the reaction MoO(N(CH3)2)* → MoO* + N(CH3)2* on Mo(110) was studied in harmonic transition-state theory on optB88-vdW//rev-vdW-DF2 (remark: the same calculation in rev-vdW-DF2 missed its lab check on barriers; no saddle, as the path falls straight to the products), where its log10 of the forward rate constant in s⁻¹ (200 °C) equals 7.2, its log10 of the forward rate constant in s⁻¹ (300 °C) equals 8.1, its log10 of the forward rate constant in s⁻¹ (400 °C) equals 8.7 and its log10 of the backward rate constant in s⁻¹ (300 °C, per site at unit coverages) equals 11.0. CH2C(CH)CH2* + O* → CH2C(C)CH2* + OH* on Ru(10-11) was studied in harmonic transition-state theory on RPBE//rev-vdW-DF2, where its log10 of the forward rate constant in s⁻¹ (200 °C, per site at unit coverages) equals 2.5, its log10 of the forward rate constant in s⁻¹ (300 °C, per site at unit coverages) equals 4.4, its log10 of the forward rate constant in s⁻¹ (400 °C, per site at unit coverages) equals 5.7 and its log10 of the backward rate constant in s⁻¹ (300 °C, per site at unit coverages) equals 4.2.